First-principles data

With r2SCAN ΔSCF on r2SCAN+rVV10 geometries, we obtain for a surface N atom (bonded to 3 H and Si; donating an H bond to Cl, donating an H bond to N; level with the adsorbate-free surface's top heavy atom) beside reacted HCl (split into Cl (with no bond to the surface) and H (on N)) on α-cristobalite SiO2(101) with 4.9 NH2 per nm² (coverage 0.61 per nm²) (remark: its lab check passed, but had no case like this; one of several forms of this termination; the surface is metastable, as it has a lower form; other products may be lower) a core-level N 1s binding energy (from the vacuum level of the adsorbate-free surface, calibrated to one measured line) of 405.14 eV.